Simulation summary

| formula | symmetry | system | theory | work function Φ [eV] |
|---|---|---|---|---|
| TaNb2Mo3(103) surface | P4/mmm, tetragonal | terminated by TaNb2Mo3 over TaNb2Mo3 | r2SCAN | 4.54 |
| ordered InSb0.25As0.75(111) surface | P-43m, cubic | terminated by SbAs3 over In | r2SCAN+rVV10 | 5.77 |
| BaMg2Sn2(001) surface | P4/nmm, tetragonal | terminated by a half-occupied layer of Ba over Sn | r2SCAN | 3.03 |
| ScZr6In(101) surface | P4/mmm, tetragonal | terminated by a half-occupied layer of Zr over ZrIn | r2SCAN | 3.45 |
| Cu3Au-type Zr3In(110) surface | - | terminated by 2 Zr over ZrIn | r2SCAN | 3.32 |
| Hf2NiP(100) surface | P21/m, monoclinic | terminated by P over Hf | r2SCAN | 4.26 |
| Heusler Rh2MnGe(111) surface | - | terminated by a half-occupied layer of Mn over Rh | r2SCAN | 3.91 |
| CaPtSi(100) surface | Pnma, orthorhombic | terminated by a half-occupied layer of Ca over a half-occupied layer of Ca and Si | r2SCAN | 2.34 |